InGaNSb [R3m]
functional: SevenNet-l3i5 (machine-learned potential)
volume: 23 A^3/atom

Cd2AsCl [R3m]
functional: WC
lowest optical phonon frequency at Γ (imaginary shown as negative): 22.08 cm-1

SnMgSe₂ [P4mm], at 3 GPa
functional: PBE+D3(BJ)
volumetric mass density: 5.449 g/cc
average distance from each atom to its closest neighbor: 2.679 angstrom
avg. NN distance at the Se site (4 neighbors): 2.747 angstrom

cubic BaTiO₃, +2.4% biaxial strain in the (001) plane, other dimensions held
functional: PBE
me*: 0.64 m0
measured: BaTiO3 (P4mm): electron mass 6.5 m_e (n-type)